DFT results

Compound, Symmetry, System, Theory, Remark, Result
orthorhombic lithium orthogermanate, #63, "Eu(Li) center, site 8g at 0.15 0.27 0.25, in the growth that favours it most", r2SCAN with HSE06 band edges, -, defect formation energy E^f for a mid-gap Fermi level 1.87 eV
germanium, -, "Zn(i) diffusion, diamond-cubic, q=0", HSE06, "At the lowest form or the saddle a carrier is only weakly bound, and spreads over much of the supercell", migration energy for three-dimensional diffusion 0.82 eV
rhombohedral RbScO2 (rubidium scandium oxide), #166, "(0001) surface, terminated by half a layer of Rb, with O beneath", r2SCAN, "The ionisation energy lies outside the usual range, so it may be wrong", scalar surface stress ½ Tr f (positive if tensile) 1.0 N/m
LaCuTeS, P21/c, "S vacancy, in the growth that favours it most", r2SCAN with HSE06 band edges, further charges may be stable, formation energy E_f of the defect with charge +2 for a Fermi level at the top of the valence band 1.40 eV; formation energy E_f of the defect with charge +1 for a Fermi level at the top of the valence band 1.96 eV; formation energy E_f of the defect with charge 0 for a Fermi level at the top of the valence band 2.64 eV